First-principles data

## hexagonal La2O3 (space group P-3m1), Al on La's site next to Sr on La's site, charge -1, atom: O with 1 Al at 1.79 Å, 2 La at 2.49 to 2.50 Å and 1 Sr at 2.79 Å, 1.8 Å from the defect
r2SCAN meta-GGA results
O Bader charge q (ground state): -1.54 e
Bader charge difference Δq of O (defective minus pristine crystal): -0.18 e